Computed values

compound  symmetry  theory  energy of mixing from SrZrO3 and BaZrO3 in the Pnma structure [meV/atom]
monoclinic ordered Ba0.75Sr0.25ZrO3  Pm  PBE  9.318